## scheelite-type zirconium germanate, Ce replacing Zr (Ce_Zr), 1 in 4
GGA-PBEsol results
calculated max. energy gap near EF: 1.922 eV
calculated energy of the lowest unoccupied state relative to the highest occupied state: 1.922 eV

## L12 Rh3Ta, (1 1 1) slab, 13.3 Å film
GGA-PBEsol results
work function φ: 5.1 eV

## SrMoF6 (strontium molybdenum fluoride) (I4/m, #87), (1 1 0) slab, 13.0 Å film
r²SCAN results
conduction band minimum below the vacuum level: 5.2 eV

## Ba3Sr2Pt (Immm)
GGA-PBEsol results
formation energy per atom: -0.3 eV atom⁻¹

## Y8SiSe3S4 (R-3m, #166)
GGA-PBEsol results
N(E) within ~0.4 eV of EF: 0.363 states/eV per atom

## MgCdZn2O4 (magnesium cadmium zinc oxide) (P2/m, #10), neutral Mg vacancy (V_Mg), 32-atom cell, from the pure elements
LDA results
remark: doubtful: it includes the strain energy of another functional's geometry
defect formation energy: 6.1 eV

## Zr3TiWSi3 (zirconium titanium tungsten silicide) (P-6c2, #188), Hf replacing Zr (Hf_Zr), 1 in 12
r²SCAN results
N(E) within ~0.4 eV of EF: 0.555 states/eV per atom

## Ga6PAs2Sb3 (P3m1), neutral O interstitial, 48-atom cell, from the pure elements
OFR2 results
remark: doubtful: it includes the strain energy of another functional's geometry
defect formation energy: -1.3 eV

## AlZnPS, film with its surfaces parallel to the (11-20) planes, about 13 Å thick (on the ordered crystal's own axes), with Sb for the outermost P
TASK results
ionization energy: 5.8 eV

## V-W-Fe compound V2WFe (Fm-3m, #225), (1 1 0) slab, 6.2 Å film
LDA results
remark: doubtful
magnetic moment per atom: 0.2 μB/atom

## Sr-Pd-Zn-Al compound SrPd2ZnAl (I-4m2, #119), (1 0 0) slab, 4.2 Å film
r²SCAN+D3(BJ)-ATM results
work function φ: 3.4 eV

## Ga2In2Te3S (Fmm2, #42)
GGA-PBEsol results
remark: doubtful: the cell and its end members may not have kept one structure
mixing energy relative to InGaTe2 and InGaS2 in the I4/mcm structure: 17.49 meV atom⁻¹